Computed values

According to r2SCAN on HSE06 geometries, a Ge-vacancy complex (v<sub>Si</sub>–Ge<sub>Si</sub>) in diamond cubic silicon (charge +1, spin 1/2, about Cs symmetry, nucleus: Si with 3 Si at 2.34 to 2.37 Å and 1 Ge at 2.40 Å, 5.99 Å from the atom with the most spin) (remark: sensitive to the k-mesh; the isotropic part lacks core polarization) has an isotropic hyperfine interaction with the ²⁹Si nucleus of -17.4 MHz and an axial component b of the ²⁹Si hyperfine tensor (A∥ = a + 2b) of -4.08 MHz.